DFT results

DFT-r2SCAN predicts that In₃GaS₄ (Pm) has a shear modulus of 20 GPa and a Young's modulus of 48 GPa.